FeOF in Pmn2_1, No. 31 | r2SCAN | G 61 GPa | Young modulus 162 GPa
PtCu2Y2SrBa2O10 in C2/m, No. 12 | r2SCAN+U | G 54 GPa | Young modulus 140 GPa
WTiLaCaO6 in Pc, No. 7 | r2SCAN+U | volumetric mass density 6.83 g cm⁻³ | energy above the lowest-energy combination of other phases 83 meV per atom
Mg3Te2Se in Imm2, No. 44 | Meep, on r2SCAN+rVV10 with the gap of HSE06 | WGP extinction ratio at 193 nm 27.0 dB | 193 nm transmittance as a wire-grid polarizer 28 %
As2TeS2 in P2_1, No. 4 | HSE06 | theoretical bandgap energy 2.0 eV
FePd2Be15 in P3m1 | PBEsol | magnetization M 0.0 Bohr magnetons per atom
MoWSe2S2 in Pm, No. 6 | r2SCAN+rVV10 | magnetization M 0.0 Bohr magnetons per atom
Zr3YKCs8Sb4As4 in C2, No. 5 | an independent-particle absorption spectrum (r2SCAN, shifted to HSE06's gap) | photon energy at α = 1 × 10⁴ cm⁻¹ 1.33 eV | independent-particle birefringence Δn in the long-wavelength limit 0.533 | difference in optical absorption threshold between polarizations 0.50 eV | long-wavelength refractive index (IPA) 2.55 | high-frequency dielectric constant ε∞ in the independent-particle approximation 6.52 | photovoltaic efficiency limit for an absorber thickness of 100 nm 22.6 %